Calculated properties

## TaZr2C2 in C2/c, no. 15
r2SCAN, from the Fermi surface results
mean plasma frequency: 3.69 eV

## ZrUN2 in R-3m, no. 166
r2SCAN, from the Fermi surface results
mean plasma frequency: 4.31 eV